1. wurtzite AlN, Au interstitial (Au_i), defect charge of +1: GGA-PBEsol (remark: rough, as an atom is too loosely held to be harmonic) radial force constant of the shortest Au–N pair 20.9 eV/Å², Au–N stretching force constant for the 2nd nearest N atom 11.8 eV/Å², radial force constant of the shortest Au–Al pair 14.3 eV/Å², Au–Al stretching force constant for the 2nd nearest Al atom 9.3 eV/Å²